DFT results

## methylated amorphous SiO2 (a model of SiOCH), with 2.8 Si-CH3 and 1.4 OH per nm², carrying the product of O-H* + Mo(NMe2)4 → O-Mo(NMe2)3* + HNMe2, reaction Mo(NMe2)3* + H2 → MoH(NMe2)2* + HNMe2, 1.45 nm² cell
ωB97M-V//r²SCAN+rVV10 results
remark: not checked against measurements; a structure isn't fully relaxed; one patch of a glass that a learned potential made; the reference surface isn't in its lowest form; the reference surface relaxed to a lower form; the slab may have a lower form
final-state energy with products adsorbed, relative to reactants at infinite separation: -0.33 eV
reaction energy from the separated reactants to the separated products: 0.60 eV
E$_{des}$ of the gaseous product: 0.93 eV

## amorphous HfO$_{2}$ with 6.7×10¹⁴ OH/cm², reaction O-[C2H6ClSi]* + Hf(NMe2)4 → O-Hf(NMe2)3* + [C2H6ClSi]NMe2 (Hf(NMe2)4 = tetrakis(dimethylamido)hafnium) at a full inhibitor layer of dichlorodimethylsilane (bound by SiMe2Cl2 + H* → SiC2H6Cl* + HCl; 3.3 per nm²), less one molecule per cell,, 1.19 nm² cell
rev-vdW-DF2//r²SCAN+rVV10 results
remark: not checked against measurements; one patch of a glass that a learned potential made
final-state energy with products adsorbed, relative to reactants at infinite separation: 0.35 eV
reaction energy from the separated reactants to the separated products: -0.47 eV

## TiN(111) with NH adsorbed at full coverage in the would-be N positions of the next layer, reaction Ru(dmbd)(CO)3 → Ru(dmbd)(CO)2* + CO (Ru(dmbd)(CO)3 = tricarbonyl(2,3-dimethylbutadiene)ruthenium), 0.93 nm² cell
RPBE//r²SCAN+rVV10 results
remark: not checked against measurements; a product has no bond to the surface, and might desorb
final-state energy with products adsorbed, relative to reactants at infinite separation: 1.93 eV
reaction energy from the separated reactants to the separated products: 1.82 eV
E$_{des}$ of the gaseous product: -0.11 eV